{"compound": "boron nitride", "space_group": "P63/mmc", "system": "layered hexagonal form, [2-1-10] tension, lateral stresses zero", "method": "r2SCAN+rVV10", "remark": "past the first instability in r2SCAN+rVV10", "length of the most stretched B–N bond at 40% tensile strain [angstrom]": 1.880}